DFT results

GaO4Pt in I41md, No. 109 / DFT-r2SCAN / imaginary dielectric function ε_2 (interband only) at 0.5 eV 31 / imaginary dielectric function ε_2 (interband only) at 0.75 eV 13 / imaginary dielectric function ε_2 (interband only) at 1 eV 5.6 / imaginary dielectric function ε_2 (interband only) at 1.25 eV 8.7 / imaginary dielectric function ε_2 (interband only) at 1.5 eV 4.8 / imaginary dielectric function ε_2 (interband only) at 2 eV 1.8
KNaAuSb in Amm2 / r2SCAN with spin–orbit coupling / r2SCAN E_g w/ SOC 0.64 eV
Nb2NdO8Pr in I-4, No. 82 / DFT-r2SCAN / basal-plane hole effective mass 2.3 m_e / hole mass parallel to the c-axis 12 m_e
PrZnSbO in P4/nmm / DFT-HSE06 (remark: 4f levels left out) / calculated band gap 0.75 eV
GdRhZn in Pnma / DFT-r2SCAN / net spin moment 0.00 μB per atom
CrF6Hf in I4/mmm, No. 139 / r2SCAN+U / minimum hafnium–fluorine bond distance d_min 1.98 Å / minimum chromium–fluorine bond distance d_min 2.01 Å
Sc5HfZn4 in P4/mmm / DFT-r2SCAN / real part of the dielectric constant at a wavelength of 633 nm 0.61 / imaginary part of the relative permittivity at 633 nm 15
Cl6PtZn in C2, No. 5 / r2SCAN+rVV10 / electron band mass 2.60 m_e
C15H9F5N2O in P-1, No. 2 / r2SCAN+rVV10 / m_h at 24° to the (100) plane normal 4.4 m_e / effective mass of holes in a direction inclined at 14° to [10−1] 15 m_e / effective mass of holes at 14° to the ac-plane normal 38 m_e
IrNaO6Pr2 in P21/c, No. 14, 193Ir Mössbauer spectrum / DFT-r2SCAN / iridium isomer shift referenced to metallic iridium 0.04 mm/s
PSc5Te5 in C2/m, No. 12 / r2SCAN+rVV10 / density of states at the Fermi level 0.45 per eV per atom
Cl6Li2PbSr in R3, No. 146 / r2SCAN+rVV10 / electron band mass 0.83 m_e
Sc7Y in Immm, No. 71 / DFT-r2SCAN / volume 26.1 Å³/atom
IO8Sc2Tl in Cmmm, No. 65 / DFT-HSE06 / calculated smallest direct band-gap energy E_g,dir 3.09 eV / calculated band gap with SOC 2.96 eV / calculated direct band gap with SOC 3.11 eV
Ga2Se4Sn in Cccm, No. 66 / r2SCAN+rVV10 shifted to the HSE06 gap / refractive index n (λ → ∞) 3.04 / ion-clamped dielectric constant 9.26 / refractive index at 589 nm 3.63 / long-wavelength refractive-index anisotropy 0.046 / 589 nm birefringence 0.495 / direct-transition absorption onset at α = 1 × 10⁴ cm⁻¹ 2.13 eV
O2S2SnSr2 in C2/m, No. 12 / DFT-r2SCAN / energy above the convex hull 65 meV/atom / E_coh 4.78 eV atom⁻¹ / density 4.64 g/cm3 / formation energy per atom including spin-orbit coupling -2.141 eV atom⁻¹